DFT results

Q: What does r2SCAN meta-GGA give for tetragonal intermetallic SrMg8Zn4 (I4/mmm, No. 139)?
A: The volume-normalized absorption cross section of a small nanosphere in water (400–700 nm) is 9.8 μm²/μm³ and the volume-normalized absorption cross section of a small nanosphere in water (700–1350 nm) is 2.4 μm²/μm³.

Q: What does r2SCAN meta-GGA give for orthorhombic intermetallic Ti4Ru3Al (Pmmm, No. 47)?
A: The volume-normalized absorption cross section of a small nanosphere in water (400–700 nm) is 8.0 μm²/μm³ and the volume-normalized absorption cross section of a small nanosphere in water (700–1350 nm) is 2.7 μm²/μm³.